DFT results

| crystal | case | theory | remark | result |
|---|---|---|---|---|
| [Cr(C2H5O7P2)(OH)(H2O)3]- (solvent: water) | octahedral, quartet, ligand bound by 2 phosphoryl O, protonated at alcohol O and phosphoryl O; ligand, in any protonation state: 1-hydroxyethane-1,1-diphosphonate | ωB97M-V/SMD//B3LYP-D4 with no outer waters | - | IAO partial charge of Cr 1.51 e; IAO-based charge of coordinated 1-hydroxyethane-1,1-diphosphonate -2.38 e; intrinsic atomic orbital (IAO) charge of the hydroxo ligand -0.51 e; mean IAO partial charge on the H₂O ligands 0.13 e; highest IAO charge on any H atom 0.441 e; net spin population (α − β) on Cr 2.91 |
| pseudomorphic Si0.5Ge0.5/Si(001) | Si atom (bonded to 2 Si at 2.33 to 2.36 Å and 2 Ge at 2.39 to 2.43 Å; 3.9 Å from the defect's centre; 4.9 Å into the Si0.5Ge0.5 from the interface) at a Si vacancy (charge -1; spin moment 1 μB; 7.7 Å into the Si0.5Ge0.5 from the interface) in a stack | PBEsol ΔSCF on HSE06 geometries | atoms' shifts narrowly missed their lab check; one small model of the interface; the frozen core made Si's shifts 12% too large in test molecules | initial-state contribution to the Si 2p core-level shift relative to the mean line position inside defect-free Si0.5Ge0.5 -0.26 eV; contribution of final-state effects to the silicon 2p XPS peak shift from the mean position inside the Si0.5Ge0.5 without the defect -0.09 eV |
| first transition state for Si–O bond cleavage in Si(OH)F2-OSiH3 (SiO2 cluster model) by H3PO4 in water | 4 further explicit waters, etchant at 1 mol/L, associative path; at this point: Si-O forms | ωB97M-V/SMD//B3LYP-D4 | - | Wiberg index of the scissile Si–O bond to the leaving group 0.73; partial charge on the central Si from IAO population analysis 2.00 e; partial charge on the leaving oxygen from intrinsic atomic orbital analysis -1.02 e; Wiberg bond order of the Si–O bond being formed 0.22 |
| CoCp2 adsorbed on amorphous HfO2 with 6.7 F per nm² | coverage 0.84 per nm², intact | ωB97M-V//r2SCAN+rVV10 | not checked against measurements; one small patch, and a learned potential made the glass; the surface is metastable, as it has a lower form | electronic adsorption energy ΔE_ads, exothermic negative -1.20 eV |
| β-Si3N4(0001) with NH2 at 6.0 × 10¹⁴ cm⁻² and NH at 6.0 × 10¹⁴ cm⁻² | reaction N-SiH2(NHtBu)* + H → N-SiH2* + tBuNH2 (ligand's removal by a hydrogen atom; following N-H* + SiH2(NHtBu)2 → N-SiH2(NHtBu)* + tBuNH2; the grafted Si is bonded to one NH of the surface), 1.50 nm² cell | RPBE//r2SCAN+rVV10 | not checked against measurements; no other adsorption site was searched | reactant Ead (negative for exothermic adsorption) 0.11 eV |
| bare Mo(110) | band of the Mo-C stretch of CH3 bonded to Mo and Si (mixed with the skeletal bend at Si bonded to three C and three Mo; one mode per cell) at the reacting site before the step F* + SiMe3* → SiMe3F (earlier: SiMe3F dissociates at its bond to F), 1.1 nm² cell | DFT-PBEsol | not checked against measurements | IR band intensity per simulation cell (electric field along the surface normal) 4.1 km/mol |
| an O vacancy with added 2 F near the interface of Al2O3 on GaN(0001) | 1.1 Å into the amorphous Al2O3 from interface 2, the N face, (000-1), of GaN against Al2O3 | hybrid DFT (HSE06) | one site in one model; the defect moves or rebonds away from this site; not checked against measurements | E_bind(2 F) referenced to free atoms, positive for binding, q = 0 for both initial and final states 10.24 eV; Eb relative to 2 isolated F atoms (Eb > 0 if bound), EF at midgap of GaN 10.24 eV; Eb relative to 2 isolated F atoms (Eb > 0 if bound), EF at the conduction band minimum of GaN 10.24 eV |
| amorphous In-Ga-Zn-O (In:Ga:Zn = 1:1:4) | Zn atom (with a share of the trapped electrons; neighbours O at 1.95, 2.03 and 2.05 Å; nearest metal Ga at 2.41 Å; 2.92 Å from the defect) at an O vacancy holding one H (charge -1; as H on metal; the missing O was bonded to 2 Ga and 2 Zn; nearest metals Zn at 1.3 Å, Ga at 1.9 Å, Ga at 2.4 Å, Zn at 2.5 Å and Zn at 2.9 Å) | DFT (r2SCAN) | a learned potential made the glass; metals trap two of the electrons, and in HSE06 such forms are almost never as stable as charge +1 | additional s electron count in the atom's sphere compared with its defect-free value 0.07 |
| BP (space group F-43m) doped with 6.7×10²⁰ cm⁻³ Be occupying 1.56% of the B sublattice | periodic array of neutral dopants, at the undoped r2SCAN lattice, no spin-orbit coupling | DFT (r2SCAN) | the same calculation in HSE06 missed its lab check | m*_opt (holes) 0.409 m0; unscreened free-carrier plasma energy 1.50 eV |
| amorphous Ga-Zn mixed oxide with a molar Ga-to-Zn ratio of 2:1 | Zn atom (bonded to 4 O at 1.87 to 2.04 Å), defect-free, quenched sample 6 | HSE06 on r2SCAN geometries | such values missed their lab check; a learned potential made the glass | electric quadrupole interaction constant C_Q(⁶⁷Zn) -23.3 MHz |
| pristine (110) surface of rutile SnO2 | ordered monolayer of the sulfonic acid C18H38O3S (R-SO3H → RSO3* + H*, R = octadecyl, H* on a surface anion), 2.33 molecules per nm², 1 per cell | rev-vdW-DF2 | this kind of calculation missed its lab check; sensitive to the slab's thickness; such tilts were far too large | chain tilt with respect to the substrate normal 65 deg |
| Ga2O3 in the amorphous state | O atom (of a hydroxyl; neighbours Ga at 1.87 Å (which has 4 O), Ga at 1.96 Å (5 O); H at 0.986 Å; 0.99 Å from the defect) at interstitial H (charge -1; as a hydroxyl; nearest metals Ga at 2.5 Å, Ga at 2.5 Å, Ga at 2.7 Å, Ga at 2.9 Å and Ga at 3.1 Å) | HSE06 on r2SCAN geometries | such values missed their lab check; a learned potential made the glass; metals trap two of the electrons | ¹⁷O quadrupole coupling constant (C_Q) 8.07 MHz; electric-field-gradient (EFG) asymmetry η 0.40 |